Formula & Space group & Case & Theory & Remark & Result \\
\hline
Ru$_{2}$TiGe & - & (110)-cut slab, about 8 Å thick, with Pb for the outermost Ge & WC & - & calculated electronic band gap 0.0 eV \\
monoclinic ordered Y$_{3}$Sc$_{0.5}$Al$_{0.5}$N$_{4}$ & P2/m & neutral yttrium vacancy defect (site 1 of 4), 32-atom cell, from the pure elements & TM & doubtful: it includes the strain energy of another functional's geometry & formation energy 9.0 eV \\
rhombohedral Cu$_{6}$Pt & R-3 & - & MS0 & - & DOS near E$_{F}$ (about ±0.2 eV) 0.311 states/eV per atom \\
trigonal Al$_{2}$CuNi$_{3}$Hf$_{2}$ & P3m1 & (11-20)-oriented surface, 4.1 Å film & PBEsol & - & calculated electronic band gap 0.0 eV \\